Simulation summary

At the optB88-vdW level, BiSbTe3 (space group P2/m) (under 0.5 GPa) shows a lowest zone-center optical phonon frequency (negative if imaginary) of 31.14 cm^-1. According to r²SCAN, rhombohedral perovskite lanthanum gallate (+3.6% (0001) biaxial strain) has a lowest zone-center optical phonon frequency (negative if imaginary) of 76.48 cm^-1, an average high-frequency dielectric constant of 4.731, a direction-averaged n(0) of 2.175 and a refractive index difference n_e − n_o of -0.075. According to PBEsol, AlBP2 (space group P-4m2) has a lowest zone-center optical phonon frequency (negative if imaginary) of 178.5 cm^-1, a lattice thermal conductivity at 300 K, averaged over x, y and z of 87.92 W/m-K, a 300 K lattice thermal conductivity (LTC) transverse to the c axis of 93.93 W/m-K, a c-axis lattice thermal conductivity at 300 K of 75.91 W/m-K and an isotopically pure lattice thermal conductivity κ_pure at 300 K, averaged over x, y and z of 89.16 W/m-K. According to PBEsol, SSe2Sn4Te (space group P2/m) (lattice fixed to that of Pb4SSe2Te) has a lowest zone-center optical phonon frequency (negative if imaginary) of -89.86 cm^-1. According to GFN1-xTB (tight binding), Ga2PAs (space group P3m1) has a lowest zone-center optical phonon frequency (negative if imaginary) of 36.18 cm^-1. According to PBEsol, SrAl2O4 (strontium aluminate) (space group C2) (+1.5% (010) biaxial strain) has a lowest zone-center optical phonon frequency (negative if imaginary) of 71.35 cm^-1, an average high-frequency dielectric constant of 2.949 and a direction-averaged n(0) of 1.717. In experiments on unstrained SrAl2O4 (P21), the refractive index is 1.649 (at 589 nm, least principal value). According to HSE06, RuIn2 (space group P4/mmm) has a lowest zone-center optical phonon frequency (negative if imaginary) of 91.97 cm^-1. According to PBEsol, Au2BaCaZn2 (space group P-3m1) has a lowest zone-center optical phonon frequency (negative if imaginary) of 56.82 cm^-1. According to rev-vdW-DF2, ordered In0.8Ga0.2P (space group I-4) (remark: doubtful: the result may have an error that comes from the set-up or the analysis) has a lowest zone-center optical phonon frequency (negative if imaginary) of -96.47 cm^-1. According to PBEsol, CdK2S3SeSn (space group Cm) has a lowest zone-center optical phonon frequency (negative if imaginary) of 52.97 cm^-1, an average high-frequency dielectric constant of 4.844 and a direction-averaged n(0) of 2.201. At the HSE06 level, TaRuPtPd (space group Pmmm) (remark: doubtful: differences from other cells or methods may come from unequal k-meshes, smearings or other settings) shows a lowest zone-center optical phonon frequency (negative if imaginary) of 94.21 cm^-1. At the PBEsol level, As5Ga6InSb2 (space group Imm2) shows a lowest zone-center optical phonon frequency (negative if imaginary) of 32.09 cm^-1. At the PBEsol level, MgScSnZn (space group F-43m) shows a lowest zone-center optical phonon frequency (negative if imaginary) of 111.5 cm^-1. According to HSE06+D3(BJ), HfS6Sn2 (space group R-3) (under 2 GPa) has a lowest zone-center optical phonon frequency (negative if imaginary) of 39.85 cm^-1. According to PBEsol, MgPb2Se2Te (space group Immm) has a lowest zone-center optical phonon frequency (negative if imaginary) of 36.36 cm^-1. At the r²SCAN level, CrNb6 (space group C2/m) (uniaxially strained by -0.5% along [100]) shows a lowest zone-center optical phonon frequency (negative if imaginary) of 93.59 cm^-1.